rev-vdW-DF2 gives the splitting of surface-bound MoN(CO)2 into surface-bound Mo(CO)2 and one nitrogen adatom on the (001) face of beta-Mo2N terminated by molybdenum and nitrogen (remark: the barrier may be far too high, as the path may not begin at the reactant's lowest pose) a Mo-N bond length in the transition state (breaking bond) of 2.78 Å, a magnitude of the imaginary vibrational wavenumber at the saddle point, slab kept rigid of 87 cm⁻¹, a Q<sub>ads</sub>^TS (Bader, net) of -2.09 e and a zero-point energy contribution to the forward activation barrier of -0.04 eV.
rev-vdW-DF2 predicts that the reaction Mo(N(CH3)2)4* → Mo(N(CH3)2)3* + N(CH3)2* on Mo(110) precovered with 3.4 C2H5 per nm² (1.75 nm² cell) has a Mo-N bond length in the transition state (breaking bond) of 2.90 Å, a magnitude of the imaginary vibrational wavenumber at the saddle point, slab kept rigid of 164 cm⁻¹, a Q<sub>ads</sub>^TS (Bader, net) of -0.97 e and a zero-point energy contribution to the forward activation barrier of -0.08 eV.